Calculated properties

vdW-DF3-opt1 gives Sr3Mg2Al4 (010) (space group No. 12) (film 9.6 angstroms in thickness) an electron work function of 3.38 eV.

r2SCAN+SOC predicts that Pt2Pd2Sn (100) (space group No. 12) (film 9.4 angstroms in thickness) has an electron work function of 4.82 eV.